Simulation summary

Rb2ScSe2F (P-3m1) | r2SCAN+rVV10 | net magnetic moment μ: 0.0 μB per atom
H2O (Cmc2_1) | r2SCAN | net magnetic moment μ: 0.0 μB per atom
Ca2SiB7 (Pmc2_1) | r2SCAN | shear modulus μ: 102 GPa | elastic modulus (E): 245 GPa
LiYSn (F-43m) | r2SCAN | atomic volume: 29 Å3/atom
KTaS3 (P63mc) | HSEsol | atomic volume: 25 Å3/atom
BaCdBi2 (I4/mmm) | r2SCAN+rVV10 | net magnetic moment μ: 0.0 μB per atom
AgMn2FeTe4 (P222_1) | r2SCAN | calculated band-gap energy: 0.6 eV
Li7Ag5S6 (P1) | r2SCAN+rVV10 | signed distance to the hull of all other phases (positive above): 18 meV/atom